formula  symmetry  system  functional  remark  result
a-Al2O3 with OH coverage of 7.2 nm⁻²  -  S atom (bonded to O and Al of the surface; accepting an H bond from O) of reacted atomic S (turned into HOS (with OH from the slab, on Al)), adsorbate coverage of 0.90 per nm²  HSE06 ΔSCF on r²SCAN+rVV10 geometries  not checked against measurements; one small patch, and a learned potential made the glass; the surface is metastable, as it has a lower form; other products may be lower; less sure, as electrons probably drifted into a level that the hole pulls down  XPS chemical shift of S 2p3/2 vs. S bonded to 2 H in H2S(g) -1.74 eV
the gas-phase dissociation Ir(acac)(CO)⁺ → Ir(CO) + acac⁺ (rearranged)  -  acac: acetylacetonato  ωB97M-V//ωB97X-D3(BJ)  not checked against measurements  dissociation energy D_0 4.46 eV
Ru (0001), bare  -  reaction HfCl4 → HfCl3* + Cl* at a full inhibitor layer of butanoic acid (bound by nPrCOOH → C4H7O2* + ½ H2; 6.3 per nm²), 1.57 nm² surface unit cell, gas-phase pressure of 10 Pa  transition-state theory on optB88-vdW//r²SCAN+rVV10  not checked against measurements; from a constrained structure, not a true saddle; the inhibitors move aside, over an unknown barrier; with estimated vibrations  kB T² d ln k/dT for the reaction from the adsorbed state at 250 °C 3.33 eV; log10(k/s⁻¹) from the adsorbed state at 250 °C -20.1; decadic logarithm of the reaction probability per incident molecule at 250 °C -33.3
interstitial H near the interface of Al2O3 on As-terminated In0.5Ga0.5As(001)  -  Al2O3/In0.5Ga0.5As(001) interface 2, lower As-terminated In0.5Ga0.5As face, 1.6 Å away on the In0.5Ga0.5As side, coordinated by 1 As (q = +1) or 1 As (q = -1)  r²SCAN  one site in one model; shallow levels aren't counted  thermodynamically stable charge state for all Fermi levels in the In0.5Ga0.5As gap 1 e
gallium zinc oxide (amorphous, 1 Ga per 5 Zn)  -  O atom (bonded to 1 Ga and 2 Zn; 2.86 Å from the defect) at an O vacancy holding one H (charge +1; as H on metal; the missing O was bonded to 1 Ga and 2 Zn; nearest metals Ga at 1.9 Å, Zn at 2.0 Å, Zn at 2.6 Å, Zn at 2.8 Å and Zn at 2.9 Å)  HSE06 on r²SCAN geometries  such values missed their lab check; a learned potential made the glass; includes a lasting rearrangement of the glass  NQCC C_Q for ¹⁷O 3.83 MHz
indium gallium oxide (amorphous, 1 In per 2 Ga)  -  O atom (bonded to 3 Ga at 1.83 to 2.08 Å), melt-quench model no. 2, without defects  r²SCAN  such values missed their lab check; a learned potential made the glass  NQCC C_Q for ¹⁷O 3.99 MHz; asymmetry parameter η of the electric field gradient tensor 0.25
CoAl  Pm-3m  free-standing 0.96 nm diameter [100] nanowire, 18 atoms per repeat, as Al9Co9  RPBE on rescaled PBEsol geometries  -  max. site magnetic moment 1.42 μ_B; minimum atomic magnetic moment m_min (negative when opposite to the largest moment) -0.16 μ_B; net total of the atom-resolved magnetic moments (18-atom cell) 3.10 μ_B
amorphous In-Ga-Zn oxide (In:Ga:Zn = 10:1:1)  -  In atom (bonded to 4 O; 3.94 Å from the defect) at an O vacancy (charge +2; the missing O was bonded to 3 In and 1 Zn; nearest metals Zn at 2.1 Å, In at 2.2 Å, In at 2.3 Å, In at 2.3 Å and Ga at 3.4 Å)  LAK on r²SCAN geometries  such values missed their lab check, which had only other elements; a learned potential made the glass  ¹¹⁵In nuclear quadrupole coupling constant (C_Q) -302 MHz
bare C54-TiSi2(001)  -  MoCl5 adsorbed on a full inhibitor layer of acetylacetone (enol) (bound by Hacac → C5H7O2* + H*; 2.6 per nm²), less one molecule per cell,, 1.57 nm² cell  r²SCAN+rVV10  not checked against measurements; includes a rearrangement of the surface; the slab has a lower form  molecular ΔE_ads (negative for binding) -5.62 eV
zinc-blende aluminium arsenide  -  As vacancy complexed with a C dopant on an As site (V_As–C_As), lowest formation energy configuration for each q  HSE  the pair may not be bound; not checked against measurements  Ω_rel for q = -2 with EF at the valence-band maximum -50.8 Å³; Ω_rel for q = -2 with EF at the conduction-band minimum -43.9 Å³; minimum dE_f/dε over defect orientations for biaxial tensile strain in the (001) plane, q = -2, EF at the VBM 150 meV/%; biaxial strain coefficient of the defect formation energy ((001) plane, tensile positive), highest value over all orientations, charge state -2, Fermi energy at the valence-band edge 434 meV/%; lowest slope of formation energy vs. tensile strain among defect orientations, uniaxial stress along [110], charge -2, Fermi level at the valence band maximum 65 meV/%; formation energy change per unit tensile strain under [110] uniaxial stress, highest value over orientations, q = -2, EF at the valence band maximum 216 meV/%
transition state of the gas-phase ligand metathesis of TaCl5 with Si2H6 yielding TaHCl4 and SiH3SiH2Cl  -  singlet-state reaction  ωB97X-D3(BJ)  -  bond-breaking Ta···Cl distance 2.56 Å; Ta-Cl Mayer bond order (breaking bond) 0.51; bond-breaking Si···H distance 1.79 Å; Si-H Mayer bond order (breaking bond) 0.32; incipient Ta–H bond distance 1.81 Å; MBO(Ta···H) for the bond being formed 0.58
amorphous In-Ga oxide (In:Ga = 3:1)  -  random atom, defect-free  HSE06 ΔSCF on r²SCAN geometries  not checked against measurements; a learned potential made the glass  site-averaged Ga 2p CLS (8 sites, site BE minus mean Ga BE in the defect-free film) -0.08 eV; lowest Ga 2p core-level shift among 8 sites, relative to the mean Ga 2p binding energy of the defect-free film -0.37 eV; Ga 2p BE shift vs. the defect-free film's Ga mean (highest of 8 sites) 0.31 eV; 1-standard-deviation spread of the Ga 2p XPS chemical shift over 8 sites 0.23 eV; Ga 2p ⟨ΔEb⟩ over the 5 sites with bonds to 4 O (zero at the mean Ga binding energy of the film without defects) -0.03 eV; Ga 2p ⟨ΔEb⟩ over the 3 sites with bonds to 5 O (zero at the mean Ga binding energy of the film without defects) -0.16 eV
the gas-phase dissociation GaMe2Ph⁻ → GaMe2 + Ph⁻  -  -  ωB97M-V//ωB97X-D3(BJ)  not checked against measurements  dissociation energy D_0 2.68 eV
bare (0001) β-Si3N4  -  intact adsorbed O2, adsorbate coverage of 0.67 per nm²  r²SCAN on r²SCAN+rVV10 geometries  the surface is metastable, as it has a lower form; at best metastable, as a reacted form is lower  adsorbate-induced VL shift vs. the surface before adsorption 0.15 eV
substitutional Cl at the Al site of the Σ5 (310)[001] symmetric tilt grain boundary in CsCl-type IrAl  -  lowest-energy site, one solute atom per 0.85 nm²  r²SCAN  -  nearest Al neighbor distance of the Cl solute 2.24 Å; nearest Ir neighbor distance of the Cl solute 2.34 Å; Bader charge of the Cl solute -0.83 e; V_Vor(Cl solute) 16.6 Å³
cubic Nb (columbium)  Im-3m, No. 229  substitutional Ru atom (Ru_Nb)  optB86b-vdW on r²SCAN geometries  not checked against measurements  solution energy of Ru relative to bulk Ru -0.98 eV
hexagonal TaN (tantalum(III) nitride)  P-6m2, No. 187  WC prototype, uniaxial deformation normal to the (0001) plane, zero transverse strain  r²SCAN  past the first instability in r2SCAN  interatomic distance of the most elongated Ta-N neighbor pair at 33% strain in tension 2.560 Å; interatomic distance of the most elongated Ta-N neighbor pair at 36% strain in tension 2.592 Å; interatomic distance of the most elongated Ta-N neighbor pair at 39% strain in tension 2.625 Å
H-terminated Si(001)-(2×1)  -  reaction GeH3SiH3(g) + H* → SiH3* + GeH4(g) (exchange with a surface group; the two bonds swap partners) at a surface Ge atom next to Ge, calculated in a cell of 2.36 square nanometers  r²SCAN+rVV10  -  out-of-plane dipole moment change per cell from the starting surface to the transition state (outward positive) 0.21 e Å; TS partial charge on the reacting H atom (Hirshfeld partitioning) -0.04 e; TS partial charge on the reacting Si atom (Hirshfeld partitioning) 0.27 e; μ_after − μ_before for the surface in this step (per cell, outward component, without any gaseous product) 0.02 e Å
amorphous In-Ga-Zn oxide (In:Ga:Zn = 4:2:3)  -  In atom (bonded to 5 O; 3.61 Å from the defect) at an O vacancy (charge +2; the missing O was bonded to 1 In, 1 Ga and 1 Zn; nearest metals Zn at 2.2 Å, In at 2.2 Å, Ga at 2.3 Å, Zn at 3.3 Å and In at 3.4 Å)  r²SCAN  not checked against measurements; a learned potential made the glass; without the cell's charged background, about 0.2 eV higher per unit of positive charge; with the core hole its sign may differ  In 1s binding energy shift in the initial-state approximation, relative to the In mean in the pristine film -0.49 eV; change in the atom's initial-state In 1s binding energy on introducing the defect -0.32 eV
anatase (TiO2)_8 containing 1 substitutional Zr at Ti positions  -  (001) film, +2% epitaxial strain, P2 structure  r²SCAN+rVV10  not checked against measurements  CN_eff(Zr) 6; maximum displacement of zirconium atoms from their ideal sites 0.02 Å; maximum displacement of oxygen atoms from their ideal sites 0.14 Å
hexagonal La2O3  P-3m1  Re on La's site  HSE  -  nearest-neighbour distance dNN of Re (neighbour: O), charge -4 2.00 Å; displacement of Re from the lattice site in charge state -4 1.01 Å
rutile-structured TiO2 with 2 magnesium substituted for titanium and 2 missing oxygen atoms per 8 formula units  -  space group P1, fully optimized lattice, most stable atomic arrangement found  r²SCAN+rVV10  not checked against measurements; the rutile cell is probably only metastable  average bond length dav of Ti 1.893 Å; shortest bond distance involving titanium 1.724 Å; CN_eff(Ti) 4.8; maximum displacement of titanium atoms from their ideal sites 0.63 Å; average bond length dav of Mg 2.032 Å; shortest bond distance involving magnesium 1.971 Å
monoclinic HfO2(010) between TiN(001) electrodes with 3.7 more O per nm²  -  O atom (bonded to 1 Ti at 1.96 Å and 2 Hf at 2.02 to 2.04 Å; 0.1 Å from the defect's centre; 1.9 Å into the monoclinic HfO2(010) from the electrode's outer plane) at an O vacancy (2.0 Å into the monoclinic HfO2(010) from the electrode's outer plane) in a stack  r²SCAN ΔSCF  atoms' shifts narrowly missed their lab check; one small model of the interface; includes a wider rearrangement of the stack; atoms move off their sites; the defect has rebonded away from its first site; the shift's zero is unsure by a few tenths of an eV  O 1s core-level shift relative to the mean binding energy 3 to 5.5 Å from the metal in defect-free monoclinic HfO2(010) -0.24 eV
aqueous conversion of [Cu(C2H4N4)(OH)] (linear, singlet, ligand bound by 1 ring N, protonated at ring N) to [Cu(C2H3N4)(H2O)] (linear, singlet, ligand bound by 1 ring N)  -  balanced by liquid water; ligand, in any protonation state: 3-amino-1,2,4-triazole  LC-ωPBE-D3(BJ)/SMD//B3LYP-D4 with no outer waters  not checked against measurements  standard Gibbs free energy change at 25 °C 20.4 kJ mol⁻¹
the reaction SiClCH2CHCH2* → SiCH2CHCH2* + Cl* on Si-terminated IrSi(011) (axes b < a < c)  -  -  RPBE//rev-vdW-DF2  not checked against measurements  reaction energy with each species adsorbed separately -0.44 eV
the aqueous equilibrium [HfF3(H2O)5]⁺ + F⁻ ⇌ [HfF4(H2O)2] + 3 H2O  -  -  r²SCAN-D4/SMD//B3LYP-D4 with no outer waters  the same calculation in ωB97M-V/SMD missed its lab check; the method's mean absolute error on like measurements is 8.8 log units; a structure keeps a stray imaginary mode  log10 of the stability constant at 25 °C 24.7
initially bare Pt(111), after adsorbing 1.2 Br per nm²  -  0.80 nm² cell  r²SCAN+rVV10  r2SCAN+rVV10's magnetism here may be an artefact  average Bader partial charge on added Br in an fcc hollow with 3-fold Pt coordination -0.15 e; d_avg(Br–Pt) for fcc-hollow Br adatoms each bound to 3 Pt 2.571 Å
polar Pca2₁ phase of Hf0.5Zr0.5O2 with 6.25 cat.% Sc and compensating vacancies on 1.56% of O sites  -  Hf15Zr15Sc2O63 SQS supercell, one configuration, matched to the polar phase's (111) plane at +3% biaxial strain, own lowest-energy orientation  r²SCAN  not checked against measurements  minimum pseudocubic lattice parameter 5.113 Å; intermediate pseudocubic lattice constant 5.135 Å; maximum pseudocubic lattice parameter 5.325 Å
3C-carborundum  F-43m, No. 216  C vacancy complexed with a B dopant on a Si site (V_C–B_Si), lowest formation energy configuration for each q  r²SCAN  not checked against measurements  Ω_rel for q = +1 with EF at the valence-band maximum -6.5 Å³; Ω_rel for q = +1 with EF at the conduction-band minimum -7.0 Å³; ∂E^f/∂ε_biax, (001) plane, tensile ε > 0, q = +1, EF = VBM 125 meV/%; lowest slope of formation energy vs. tensile strain among defect orientations, uniaxial stress along [110], charge +1, Fermi level at the valence band maximum 13 meV/%; formation energy change per unit tensile strain under [110] uniaxial stress, highest value over orientations, q = +1, EF at the valence band maximum 120 meV/%
gas-phase EI fragmentation ZrHF3 + e⁻ → [ZrHF2]⁺ + F + 2e⁻  -  -  ωB97M-V//ωB97X-D3(BJ)  not checked against measurements  0 K thermochemical limit for the reaction 14.52 eV
orthorhombic HfO2 (hafnium(IV) oxide)  Pca2_1, No. 29  O vacancy complexed with an O vacancy (V_O–V_O), charge -1, spin 1/2, on the O site with 4 Hf at a mean 2.18 Å and the O site with 4 Hf at a mean 2.18 Å, about C1 symmetry, nucleus: Hf with 6 O at 2.09 to 2.33 Å, 3.39 Å from the atom with the most spin  PBEsol on HSE06 geometries  this charge is never the stable one; the electron may be partly the host's own  site spin magnetisation (Voronoi-cell integration) 0.096 electrons
interstitial O in the subsurface of Al/Ni-terminated NiAl(110)  -  1.4 O/nm², most stable site at a depth of 2.15–4.3 Å  r²SCAN+rVV10 on rescaled rev-vdW-DF2 geometries  the same calculation in rev-vdW-DF2 missed its lab check on pure metals  absorption energy (μ_O = E(H2O) − E(H2), gas-phase references, exothermic negative) 1.41 eV; relative energy (on-surface oxygen taken as zero) 2.27 eV